{"formula": "amorphous In-Ga-Zn-O (In:Ga:Zn = 1:3:2)", "case": "Ga atom (bonded to 4 O; 2.98 Å from the defect) at interstitial H (charge -1; as a hydroxyl; nearest metals Ga at 2.3 Å, Zn at 2.5 Å, Ga at 2.8 Å, Zn at 2.8 Å and Ga at 2.9 Å)", "xc": "LAK on r2SCAN geometries", "remark": "such values missed their lab check; a learned potential made the glass; metals trap two of the electrons, and in HSE06 such forms are almost never as stable as charge +1", "quadrupole coupling C_Q of ⁷¹Ga [MHz]": 19.1}
{"formula": "Ru", "sg": "Fm-3m", "case": "slip by 1/6[11-2] on (111), under 2% compressive biaxial strain in the plane", "xc": "RPBE on r2SCAN geometries", "remark": "not checked against measurements", "unstable stacking fault energy (relaxed only along the normal) [mJ/m²]": 555, "fault energy after the whole slip (relaxed only along the normal) [mJ/m²]": -399}
{"formula": "OH- and H-passivated Si(100)-(2×1) with one of each on every dimer and the OH groups lined up on a single side of the row", "case": "reaction aniline → NHPh* + H* (by N-H scission, opening one of the surface's Si-Si bonds), 1.18 nm² surface unit cell", "xc": "HSE06-D3(BJ)//r2SCAN+rVV10", "remark": "r2SCAN+rVV10 missed its lab check on barriers; the saddle covers only part of the step", "activation barrier (from the adsorbed state) [eV]": 1.23, "transition-state energy (relative to the separated reactants) [eV]": 0.40}
{"formula": "SiH2(NHtBu)2 adsorbed on bare anatase TiO2(101)", "case": "intact molecule, surface coverage 0.52 nm^-2", "xc": "RPBE-D3//r2SCAN+rVV10", "remark": "not checked against measurements; at best metastable, as a reacted form is lower in r2SCAN+rVV10", "adsorption energy (negative if bound) [eV]": -1.41}
{"formula": "B4 ZnO", "case": "tin incorporated on the zinc sublattice complexed with the zinc vacancy (SnZn–VZn), charge +1, spin 1/2, about C1 symmetry, nucleus: Zn with 4 O at 1.97 to 1.98 Å, 3.55 Å from the atom with the most spin", "xc": "PBEsol on HSE06 geometries", "quadrupole coupling eQVzz/h of ⁶⁷Zn [MHz]": -0.70, "net spin on the atom (in its Voronoi cell) [electrons]": 0.003}
{"formula": "gaseous Cu(CO)2", "case": "name: dicarbonylcopper", "xc": "r2SCAN-D4//ωB97X-D3(BJ)", "remark": "not checked against measurements", "vertical ionization energy [eV]": 6.62, "adiabatic ionization energy [eV]": 6.62, "vertical electron affinity [eV]": 1.02, "adiabatic electron affinity [eV]": 1.18, "anion vertical detachment energy [eV]": 1.21}
{"formula": "the reaction Al(Me-amd)(C2H5)* → Al(C2H5)* + Me-amd* on Al/Rh-terminated RhAl(110)", "case": "Me-amd: N,N'-dimethylacetamidinate", "xc": "harmonic transition-state theory on r2SCAN+rVV10//rev-vdW-DF2", "remark": "the same calculation in rev-vdW-DF2 missed its lab check on barriers", "log10 of the forward rate constant in s⁻¹ (200 °C)": 9.0, "log10 of the forward rate constant in s⁻¹ (300 °C)": 9.6, "log10 of the forward rate constant in s⁻¹ (400 °C)": 10.0, "log10 of the backward rate constant in s⁻¹ (300 °C, per site at unit coverages)": 10.4}
{"formula": "reorganized amorphous Si₃N₄ surface with NH₂ and NH terminations after HF adsorption to a coverage of 0.9 nm⁻²", "case": "surface unit cell of 1.16 nm²", "xc": "r2SCAN+rVV10", "remark": "a rebuilt layer, which a real surface needn't reach; one patch of a glass that a learned potential made", "highest occupied level of the slab's upper half (relative to vacuum) [eV]": -4.89, "lowest unoccupied level of the slab's upper half (relative to vacuum) [eV]": -0.77}
{"formula": "the gas-phase ligand exchange Pt(MeCp)(CH3)3 + Si2H6 → PtH(MeCp)(CH3)2 + CH3SiH2SiH3", "xc": "ωB97M-V//ωB97X-D3(BJ)", "remark": "not checked against measurements", "reaction enthalpy at 298 K [kJ/mol]": -54.6, "Gibbs energy of reaction at 100 °C and 1 bar [kJ/mol]": -60.7, "Gibbs energy of reaction at 200 °C and 1 bar [kJ/mol]": -62.6, "Gibbs energy of reaction at 300 °C and 1 bar [kJ/mol]": -64.5, "Gibbs energy of reaction at 400 °C and 1 bar [kJ/mol]": -66.5}
{"formula": "vacancy-compensated ZrO₂:Sr (space group Pca21, 6.25 at.% Sr on a cation basis, 3.12% of O sites empty, dopants filling neighboring cation planes ⊥ c in turn)", "case": "zero stress, Zr₃₀Sr₂O₆₂ supercell, homogeneous switching via Pbcm with O atoms crossing the cation planes", "xc": "r2SCAN+rVV10", "remark": "not checked against measurements", "switching barrier [meV per formula unit]": 128.2, "energy of the reversed state relative to the start, with the dopants left in place [meV per formula unit]": -0.1, "spontaneous polarization (half the charge switched along c) [μC/cm²]": 60.2}
{"formula": "amorphous ZrO2 between TiN(001) electrodes with 5.2 more O per nm²", "case": "model's 2 O atoms bonded to two Ti and two Zr in the amorphous ZrO2 in a stack", "xc": "PBEsol on r2SCAN geometries", "remark": "atoms' shifts narrowly missed their lab check; one small model of the interface; the shift's zero is unsure by a few tenths of an eV", "mean initial-state O 1s binding-energy shift (relative to the mean line 3 to 5.5 Å from the metal in the amorphous ZrO2) [eV]": 0.17, "lowest initial-state O 1s binding-energy shift (relative to the mean line 3 to 5.5 Å from the metal in the amorphous ZrO2) [eV]": 0.16, "highest initial-state O 1s binding-energy shift (relative to the mean line 3 to 5.5 Å from the metal in the amorphous ZrO2) [eV]": 0.19}
{"formula": "all-amorphous HfO₂-on-InGaZnO₄ stack", "case": "Ga atom (bonded to 5 O at 1.83 to 2.04 Å; 2.6 Å from the defect's centre; 1.0 Å into the amorphous InGaZnO4 from the interface) at interstitial H (charge +1; 0.5 Å into the amorphous HfO2 from the interface) in a stack", "xc": "HSE06 ΔSCF", "remark": "atoms' shifts narrowly missed their lab check; one small model of the interface", "core-level Ga 2p binding-energy shift (relative to the same atom without the defect) [eV]": 0.68}
{"formula": "gas-phase reaction ReMe(CO)5 → Re(CO)5 + Me", "xc": "PBE0-D3(BJ)", "bond dissociation enthalpy at 298 K [kJ/mol]": 220.9, "reaction entropy at 298 K and 1 bar [J/(mol K)]": 155}
{"formula": "clean W(110) vs. amorphous HfO₂ with 6.7 OH/nm²", "case": "initial uptake of tetrakis(dimethylamido)hafnium after the inhibitor chlorotrimethylsilane (100 Pa; a full layer wherever it stays), p_precursor = 10 Pa", "xc": "transition-state theory on optB88-vdW//r2SCAN+rVV10 (no better than guessing on published processes)", "remark": "r2SCAN+rVV10 missed its lab check on sticking probabilities; first steps on ideal surfaces, not a film's selectivity; one patch of a glass that a learned potential made; the limits are for a further step that takes 1 s or no time; this approach missed its lab check on selectivity; uptake on HfO2 is rough; uptake on W(110) may be too high", "lower limit of log10 of the uptake rate on W(110) over that on HfO2 (150 °C)": -6.0, "lower limit of log10 of the uptake rate on W(110) over that on HfO2 (250 °C)": -4.7, "upper limit of log10 of the uptake rate on W(110) over that on HfO2 (150 °C)": 6.4, "upper limit of log10 of the uptake rate on W(110) over that on HfO2 (250 °C)": 4.9}
{"formula": "reaction SiF(OSiH₃)₃ + H₂SO₄ → SiF(OSiH₃)₂(OS(O)₂(OH)) + SiH₃(OH) in aqueous solution", "case": "solutes in molecular (undissociated) form, 1 M in pure water, implicit solvation only", "xc": "DLPNO-CCSD(T)/CBS//B3LYP-D4 plus ωB97M-V/SMD solvation", "remark": "checked against only a few measurements", "Gibbs energy of reaction at 25 °C [kJ/mol]": 32.9}
{"formula": "MoNI₃* → MoNI₂* + I* on the Mo/N-terminated β-Mo₂N(001) surface", "xc": "r2SCAN+rVV10//rev-vdW-DF2", "remark": "this method puts whole depositions too far uphill; the program warned about an electronic state", "reaction energy (each species adsorbed separately) [eV]": -0.48}
{"formula": "an isolated pair of neutral Cl and Sc atoms", "case": "lowest electronic state found, spin-unrestricted", "xc": "scalar-relativistic ωB97M-V", "remark": "unlike r2SCAN's", "net number of unpaired spins (1 Å apart)": 2, "net number of unpaired spins (1.2 Å apart)": 0.00, "net number of unpaired spins (2 Å apart)": 0.00}
{"formula": "reaction SiC* → C* + Si* on Si-terminated C54-TiSi2(111)", "xc": "r2SCAN+rVV10//rev-vdW-DF2", "remark": "the same calculation in rev-vdW-DF2 missed its lab check", "activation barrier from the adsorbed reactant [eV]": 1.37}
{"formula": "the reaction SiCl3F* → SiCl3* + F* on Si-terminated NiSi2(111)", "xc": "RPBE//rev-vdW-DF2", "remark": "only an estimate, as no saddle converged; the reactant is unbound in this method, so this means little", "activation barrier from the adsorbed reactant [eV]": 0.98}
{"formula": "a 3-atom Mo cluster on bare AlN(10-10)", "case": "lowest form found, unreacted with the surface", "xc": "GGA-PBEsol", "remark": "the same calculation in r2SCAN+rVV10 missed its lab check", "binding energy per atom against isolated adatoms (positive if bound) [eV]": 1.70, "energy to detach one atom as an isolated adatom [eV]": 2.22, "energy per atom relative to the bulk metal [eV]": 2.48, "binding energy per atom against free atoms (positive if bound) [eV]": 4.64}
{"formula": "antipolar orthorhombic (Pbca) Hf0.5Zr0.5O2 with Y on 6.25% of the cation sites and Ta on 6.25% of the cation sites", "case": "stress-free, one quasi-random Hf14Zr14Y2Ta2O64 cell", "xc": "GGA-PBEsol", "remark": "not checked against measurements", "shortest edge of the pseudocubic cell [Å]": 5.017, "middle edge of the pseudocubic cell [Å]": 5.069, "longest edge of the pseudocubic cell [Å]": 5.236}
{"formula": "amorphous InGaZnO4 (cooled at 270 K/ps)", "case": "O atom (bonded to 3 In and 1 Ga at 1.87 to 2.33 Å), defect-free, quenched sample 3", "xc": "HSE06 on r2SCAN geometries", "remark": "such values missed their lab check; a learned potential made the glass", "quadrupole coupling C_Q of ¹⁷O [MHz]": 2.78}
{"formula": "Cu(111) (clean surface)", "case": "reaction C6H9* + H2O → hexyne + OH* at a full inhibitor layer of 3-hexyne (bound by hexyne → C6H9* + ½ H2; 2.7 per nm²), 1.48 nm² surface unit cell", "xc": "rev-vdW-DF2//r2SCAN+rVV10", "remark": "r2SCAN+rVV10 missed its lab check on layers' densities and losses; a higher saddle may lie on the way", "activation barrier (from the adsorbed state) [eV]": 0.62, "transition-state energy (relative to the separated reactants) [eV]": 0.33}
{"formula": "gas-phase ligand exchange Pt(CH3)3Cp + AlH3 → PtH(CH3)2Cp + AlH2(CH3)", "xc": "ωB97M-V//ωB97X-D3(BJ)", "remark": "not checked against measurements", "transition-state enthalpy at 298 K (relative to the separated reactants, singlet path, step 2 of 2) [kJ/mol]": -14.8}